We ran vdW-DF2 on Co2MnFe6 in R-3 and found that its density of states within about 0.4 eV of the Fermi level is 0.888 states/eV per atom, its spin polarisation near the Fermi level is 16.63 % and its largest spin moment on one atom is 2.344 μB. We ran AM05 on MoNiF6 in R-3 and found that its largest spin moment on one atom is 1.496 μB.